First-principles data

When Al_Zn in Zn3N2 (space group Ia-3) (substitution level 1/24) is calculated with DFT-r2SCAN, the lattice parameter a is 9.724 Å, the mean distance between the dopant and its 4 nearest neighbours is 1.922 Å and the change in cell volume per atom is 0.259 %.
We ran HSE12s on the MnAg3S4(100) surface (space group I-42m) (8.4 Å thick layer) and found that its largest on-site spin moment is 3.848 μ_B.
When F substituting for O in Zr3NbO (space group R-3m) (1 in 7) is calculated with r²SCAN+D3(BJ)-ATM, the energy of substitution is 2.38 eV.
We ran DFT-r2SCAN on the AlB2As3(100) surface (space group I-4m2) (3.5 Å thick layer) and found that its surface energy σ is 0.68 J/m².
When Zr substituting for Nb in TiNbCo4Al2 (space group P-4m2) (1 in 4) is calculated with vdW-DF-cx, the average DOS within approximately ±0.4 eV of the Fermi level is 0.822 states/eV per atom.
We ran r²SCAN+rVV10 on Ru_Pt in L10 NiPt (space group P4/mmm) (substitution level 1/16) and found that its average DOS within approximately ±0.4 eV of the Fermi level is 0.983 states/eV per atom, its DOS spin polarization near E_F is -54.33 %, its total magnetic moment per cell is 22.5 μ_B and its largest on-site spin moment is 1.810 μ_B.
We ran DFT-HSE06 on Ir_i^0 in BaPtIrGe2 (space group I-4m2) (25-atom supercell, referenced to the pure elements) (remark: doubtful: it includes the strain energy of another functional's geometry) and found that its formation energy E_f is 1.63 eV.
When BaSr2Mg2In2 (space group R-3m) is calculated with PET-MAD-S 1.6 (machine-learned potential), the enthalpy of formation is -0.36 eV atom⁻¹.
When YInSe3 (space group P3m1) is calculated with PBEsol0, the calculated max. energy gap near E_F is 2.154 eV and the calculated HOMO-LUMO gap is 2.154 eV.
When Zr4V4RuNi3 (space group Amm2) is calculated with DFT-r2SCAN, the lattice parameter a is 8.221 Å, the length of lattice vector b is 5.136 Å and the lattice parameter c is 8.787 Å.
We ran DFT-PBEsol on HfTaGe (space group Pnma) and found that its enthalpy of formation is -0.63 eV atom⁻¹.
When Cs2AsBr5 (space group I4mm) is calculated with LAK, the calculated max. energy gap near E_F is 2.831 eV and the calculated HOMO-LUMO gap is 2.831 eV.